According to HSE06+D3, C₁₈H₁₀F₂N₂ [P2₁/c] has a ρ of 1.549 g/cc, a nearest-neighbor distance averaged over all atoms of 1.182 Å, a unit-cell parameter a of 14.20 Å, a b of 5.743 Å, an interaxial angle β in the conventional cell of 101.4 ° and a first-shell ⟨d⟩ at the F site of 1.355 Å.
According to HSE06, Ta₂Mg₂O₇ [C2/m] has a ρ of 5.809 g/cc, a nearest-neighbor distance averaged over all atoms of 1.890 Å, a unit-cell parameter a of 6.522 Å, a b of 8.808 Å, a c lattice constant of 5.303 Å and an interaxial angle β in the conventional cell of 101.3 °.
According to r²SCAN, α-strontium metasilicate [C2/c] has a conduction-band effective mass of 0.47 m_0.
At the vdW-DF-C09 level, PbBaTe₂ [P4/mmm] shows a computed minimum direct energy gap of 1.253 eV.
According to PBEsol, InCo₂Nb₂ [P4/mbm] (uniaxial [100] strain of +3%, laterally clamped) has a D(E) averaged from about 0.2 eV below to about 0.2 eV above EF of 0.783 states/eV per atom, an elastic strain energy of 10.23 meV per atom and a uniaxial normal stress (compression negative) of 7.322 GPa.
At the revTPSS level, GaIn₃As₂Sb₂ [Amm2] (remark: doubtful: it includes the strain energy of another functional's geometry) shows an E_form of -0.09 eV/atom.
At the PBEsol level, FrCrTe2 [R-3m] shows an elastic modulus C44 of 23.01 GPa, a highest spin moment of any atom of 3.171 μB, a Poisson's ratio (Voigt–Reuss–Hill average) of 0.256, an isotropic aggregate VP of 3.057 km s⁻¹, a polycrystalline transverse sound velocity of 1.751 km s⁻¹ and a ΘD (elastic) of 182.9 K.
According to EAM (force field), Ta6WMo [Cmmm] has a volume of 17.3 A^3/atom.
According to r²SCAN+D3(BJ), Ga₃Se₂S [P3m1] (under 2 GPa) has a volume of 22.2 A^3/atom.
At the r²SCAN+rVV10 level, B₂S₂O₉ [C2] ((001) biaxial strain, ε∥ = +1.5%, ε⊥ = 0) shows a harmonic mean of the directional hole effective masses of 2.890 m_0.
According to r²SCAN, GaAl2BP4 [Imm2] has a volume of 18.4 A^3/atom.
According to WC, Mo4NiGaC2 [P-6m2] has a computed band gap Eg of 0.00 eV.